Calculated properties

C₁₀H₆O₂ (P1̄, triclinic), at 0.5 GPa
functional: r2SCAN+D3(BJ)
electron effective mass: 2.09 mₑ

Ag2SiS3 (P21/c), +2% biaxial strain in the (001) plane
functional: r2SCAN meta-GGA
cell volume per atom: 21.8 Å³ per atom

ordered Ga₀.₆₂₅Al₀.₃₇₅Se₀.₆₂₅S₀.₃₇₅ (P3m1, trigonal), +1.5% uniaxial strain along [1-100], other dimensions held
functional: TASK
calculated smallest direct gap: 2.461 eV

ScPd₂Ga₄ (R3̄m, rhombohedral)
functional: MACE-MPA-0 (machine-learned potential)
C44: 23.87 GPa
Hill-averaged Poisson ratio: 0.369
polycrystalline longitudinal sound velocity: 4.122 km s⁻¹
aggregate shear-wave velocity VS: 1.877 km s⁻¹
Debye temperature from elastic wave velocities: 244.0 K

Pt₄NiAl₂Co₃ (Amm2, orthorhombic)
functional: DFT (PBEsol)
magnetic moment: 0.55 μB per atom

FeS₆F₂ (P1̄, triclinic), spins ferromagnetic
functional: MS0
magnetic moment: 0.44 μB per atom

PdHg₂ (C2/m, monoclinic)
functional: r2SCAN meta-GGA
mean Hg-site bond distance (CN = 12): 3.111 angstrom

Hf₃NbC₂Si₂ (P3m1, trigonal)
functional: PET-OMat-S (machine-learned potential)
remark: without LO-TO splitting
highest phonon wavenumber at q = 0 (without LO–TO splitting): 601 cm-1

CrPt4AuP (P4/mmm)
functional: r2SCAN meta-GGA
C13: 156.9 GPa
C33: 293.9 GPa
C44: 42.03 GPa
largest local spin magnetic moment μ_spin: 3.686 μ_B
Hill-averaged Poisson ratio: 0.385
polycrystalline longitudinal sound velocity: 4.137 km s⁻¹

CdMg2ZnTe4 (Pmm2)
functional: GLLB-SC
hole effective mass mh* harmonically averaged over directions: 0.347 mₑ

Ni3Si (Pm-3m)
functional: DFT (PBEsol)
C44: 148.2 GPa
Hill-averaged Poisson ratio: 0.288
polycrystalline longitudinal sound velocity: 6.992 km s⁻¹
aggregate shear-wave velocity VS: 3.817 km s⁻¹
Debye temperature from elastic wave velocities: 581.3 K

CsMoSO₆ (P312, trigonal)
functional: HSE06 hybrid DFT
remark: doubtful: it includes the strain energy of another functional's geometry
formation energy: -1.47 eV per atom

Y3CuSe6 (P-1), +2% uniaxial strain along [001]
functional: HSE06 hybrid DFT
cell volume per atom: 25.4 Å³ per atom

ordered Zr₀.₅Ti₀.₅O₂ (Pmmm, orthorhombic), -1.2% uniaxial strain along [010]
functional: SevenNet-l3i5 (machine-learned potential)
total energy per atom referenced to zero strain: 1.987 meV/atom
uniaxial normal stress (compression negative): -4.412 GPa

C16H11BrO (P1)
functional: r2SCAN+D3(BJ)
hole effective mass mh* harmonically averaged over directions: 2.590 mₑ

C₂H₆Cd (P2₁/c, monoclinic)
functional: HSE06+D3(BJ)
remark: doubtful
electron effective mass: 1.31 mₑ

YBa₂Ag₃O₆ (P4/mmm, tetragonal), at 4 GPa
functional: MACE-MPA-0 (machine-learned potential)
cell volume per atom: 17.0 Å³ per atom

Ti₂Ni₇ (C2/m, monoclinic)
functional: DFT (PBEsol)
cell volume per atom: 11.5 Å³ per atom

LiCuCl₃ (Cmc2₁, orthorhombic)
functional: vdW-DF-C09
magnetic moment: 0.16 μB per atom

KIrSe₂ (R3̄m, rhombohedral)
functional: SCAN
hole effective mass mh* harmonically averaged over directions: 0.841 mₑ

Mg2Ti4CN (P-3m1), -2% uniaxial strain along [0001]
functional: DFT (PBEsol)
calculated band gap Eg: 0.00 eV

La₂NiZnO₆ (R3̄, rhombohedral)
functional: rSCAN
remark: doubtful
hole effective mass mh* harmonically averaged over directions: 1.173 mₑ

C4H7BrINS2 (Cc)
functional: r2SCAN+SOC
remark: doubtful: it includes the strain energy of another functional's geometry
formation energy: -0.17 eV per atom

Sn4C2TeSe (P-6m2)
functional: PET-MAD-S 1.6 (machine-learned potential)
formation energy: 0.66 eV per atom

CrPt₄ (P1̄, triclinic), -3.6% biaxial strain in the (100) plane, other dimensions held
functional: DFT-LDA
magnetic moment: 0.00 μB per atom

W2SnS6 (P3m1), -1% biaxial strain in the (0001) plane
functional: rSCAN
remark: doubtful: the gap is so narrow that the bands may be crossed or inverted
calculated band gap Eg: 0.03 eV

ordered Mg₀.₂Cd₀.₄Hg₀.₄Te (R3m, rhombohedral)
functional: HSE06 hybrid DFT
calculated smallest direct gap: 0.826 eV

LiZn₂AlSe₄ (I4̄, tetragonal)
functional: HSE06 hybrid DFT
calculated smallest direct gap: 3.023 eV
shear modulus (VRH average): 24.77 GPa
modulus of elasticity (Hill average): 64.12 GPa
C11: 72.75 GPa
C12: 42.11 GPa
C13: 40.87 GPa

RuCo₂Ni (Cm, monoclinic)
functional: DFT (PBEsol)
electronic density of states near the Fermi level (within about 0.2 eV): 1.465 states/eV per atom
average vF: 2.413 10⁵ m/s
spin polarization near EF: -7.19 %
largest local spin magnetic moment μ_spin: 1.275 μ_B

In₈Al₂P₈BiSb (Pm, monoclinic), +1% biaxial strain in the (010) plane
functional: DFT (PBEsol)
cell volume per atom: 26.7 Å³ per atom

SrAlB₂O₆ (R3̄, rhombohedral), at 8 GPa
functional: MN12-L
calculated band gap Eg: 0.00 eV

ordered In₀.₈Al₀.₂As₀.₂Sb₀.₈ (R3m, rhombohedral), -1% biaxial strain in the (0001) plane
functional: PET-OMat-S (machine-learned potential)
total energy per atom referenced to zero strain: 1.832 meV/atom
mean in-plane stress σ∥ (positive = tensile): -0.895 GPa